- AlYN2 [P3m1], under biaxial strain of +1% in the (0001) plane: DFT (PBEsol) V/N 14.2 Å³ per atom